Calculated properties

[r²SCAN+rVV10 with HSE06 band edges] indium phosphide, Mo at an interstitial site (remark: a lower state may be missing; less sure for a partly filled d or f shell; a charge may not be stable; an unsure finite-size correction): (+3/+2) thermodynamic transition level above the valence band edge = 0.25 eV, (+3/+2) thermodynamic transition level below the conduction band edge = 1.16 eV
[LAK ΔSCF on r²SCAN geometries] amorphous indium gallium zinc oxide with an atomic ratio of In:Ga:Zn = 1:3:2, O atom (neighbours Ga at 1.83 Å (which has 4 O), Ga at 1.89 Å (4 O), Zn at 2.01 Å (4 O)), sample 4, generated by quenching, no defect introduced (remark: not checked against measurements; a learned potential made the glass): O 1s binding energy relative to the average for oxygen in the defect-free film = 0.15 eV
[B3LYP-D4/C-PCM] second transition state in the aqueous cleavage of the Si-O bond of Si(C3H7)(OH)2-OSiH3 (a cluster model of a low-k film or a silane's monolayer) by F⁻, 3 further explicit waters, etchant at 1 mol/L, associative path; at this point: Si-O breaks: Si–O distance to the leaving group = 2.278 Å, unsigned wavenumber of the imaginary mode = 171 cm^-1
[dielectric-dependent range-separated hybrid r²SCAN] CO on Se's site in free-standing monolayer 2H-WSe2 (remark: such values missed their lab check): (+1/0) thermodynamic transition level above the valence band edge = 0.12 eV, donor ionization energy (+1/0) = 2.45 eV, ε(+1/0) − E_vac = -5.64 eV, acceptor ionization energy (0/-1) = 1.42 eV, (0/-1) thermodynamic transition level below the conduction band edge = 1.15 eV, ε(0/-1) − E_vac = -4.34 eV